{"formula": "NiRh3Ca2", "sg": "R-3m, no. 166", "case": "-2% strain applied along the [1-100] axis", "xc": "r2SCAN", "computed bandgap energy [eV]": 0.00}
{"formula": "Cu2Au3V", "sg": "P4/mmm, no. 123", "case": "at the lattice parameters of VPd3Cu2", "xc": "HSE06", "computed bandgap energy [eV]": 0.00}